First-principles data

Within r²SCAN with spin–orbit coupling, holes in LuBiO3 [R3c] is found to have a maximum PF/τ at 300 K of 32 ×10¹⁰ W/(m K² s), a maximum PF/τ at 600 K of 35 ×10¹⁰ W/(m K² s) and a maximum PF/τ at 900 K of 34 ×10¹⁰ W/(m K² s).

the indium aluminum antimonide InAl3Sb4 [No. 215] was studied in r²SCAN with spin–orbit coupling (remark: The undoped crystal's own electrons and holes change the coefficient by 10 μV/K or more up to 10¹⁸ per cm³ at 900 K, and the second set's often at heavier doping and lower temperature too. Those values hang on the gap, and on giving electrons and holes the same relaxation time. r2SCAN usually makes a gap too narrow. HSE06 gives these bands a gap of 1.27 eV), where its number density of carriers of each sign without doping at 600 K equals 1.6e+15 per cm³ and its number density of carriers of each sign without doping at 900 K equals 9.2e+16 per cm³.

Within r²SCAN+rVV10, the magnesium zinc telluride MgZn2Te3 [No. 9] is found to have a nearest-neighbour bond length d(Zn–Te) of 2.63 Å and a nearest-neighbour bond length d(Mg–Te) of 2.76 Å.

Electrons in CdSb2 [I4122] was studied in r²SCAN with spin–orbit coupling (remark: The undoped crystal's own electrons and holes change the coefficient by 10 μV/K or more up to 10¹⁸ per cm³ at 300 K, up to 10¹⁹ at 600 K and up to 10¹⁹ at 900 K, and the second set's often at heavier doping and lower temperature too. Those values hang on the gap, and on giving electrons and holes the same relaxation time. r2SCAN usually makes a gap too narrow. HSE06 gives these bands a gap of 0.34 eV), where its thermoelectric power at 600 K and a carrier density of 1e+18 cm⁻³ equals -96 μV K⁻¹, its thermoelectric power at 600 K and a carrier density of 1e+19 cm⁻³ equals -162 μV K⁻¹ and its thermoelectric power at 600 K and a carrier density of 1e+20 cm⁻³ equals -75 μV K⁻¹.